Crystal  Space group  Method  Result
Pu1 Se2 Tl1  P6_3/mmc  r²SCAN+rVV10  effective hole mass parallel to the ab plane 0.43 mₑ
As1 K1 Li2 S4  I-42m  r²SCAN  effective hole mass parallel to the ab plane 2.5 mₑ; hole effective mass along the c axis 2.1 mₑ
Ag2 F6 In1 Na1  P2_1/c  r²SCAN  effective mass of holes in the b direction 9.5 mₑ; effective hole mass parallel to a 12 mₑ
C19H20O  Cmc21  r²SCAN+rVV10  hole effective mass along the c axis 30 mₑ
Rb2V4O9  P42/m  r²SCAN+U  effective hole mass parallel to the ab plane 11 mₑ
F6 K3 Na1 Rb2  C2/m  r²SCAN  mh* at 5° from [10−1] 8.8 mₑ; mh* at 6° from [101] 18 mₑ; effective mass of holes in the b direction 22 mₑ
C16H10F2O3  P-1  r²SCAN+rVV10  hole effective mass at 20° from the a axis 2.6 mₑ; mh* at 3° from [111] 4.0 mₑ; mh* at 11° from [01−1] 20 mₑ
C16H18  P2_1/c  r²SCAN+rVV10  hole effective mass at 16° from the a axis 2.6 mₑ; mh* (16° from c*) 8.3 mₑ; effective mass of holes in the b direction 22 mₑ
Ca1 Cu1 S3 Y1  P2_1/m  r²SCAN  effective mass of holes in the b direction 0.46 mₑ; mh* at 8° from [101] 23 mₑ; mh* at 5° from [10−1] 50 mₑ
BaMnWO6  P312  r²SCAN+U  effective hole mass parallel to the ab plane 2.6 mₑ; hole effective mass along the c axis 4.7 mₑ
NaZnHP2O7  P-1  r²SCAN  effective hole mass along a direction 10 degrees from the crystallographic b axis 2.1 mₑ; hole effective mass at 16 degrees from the crystallographic c direction 14 mₑ; effective mass of holes at 5° to the bc-plane normal 36 mₑ
I6 La1 Li3  C2  r²SCAN+rVV10  mh* (19° from c*) 0.96 mₑ; hole effective mass at 19° from the a axis 2.0 mₑ; effective mass of holes in the b direction 4.1 mₑ
cesium tetrachloroferrate(III)  Pnma  r²SCAN+U+rVV10  effective mass of holes in the b direction 0.76 mₑ; effective hole mass parallel to a 12 mₑ
Am1 Cl3 Cs1  P4/mbm  r²SCAN+rVV10  effective hole mass parallel to the ab plane 2.7 mₑ; hole effective mass along the c axis 4.6 mₑ
chlorine dioxide  Pbca  r²SCAN+rVV10  effective mass of holes in the b direction 1.8 mₑ; hole effective mass along the c axis 2.2 mₑ; effective hole mass parallel to a 4.1 mₑ
orthorhombic perovskite lanthanum titanium oxynitride  Imma  r²SCAN  effective mass of holes in the b direction 0.49 mₑ; hole effective mass along the c axis 2.9 mₑ; effective hole mass parallel to a 3.2 mₑ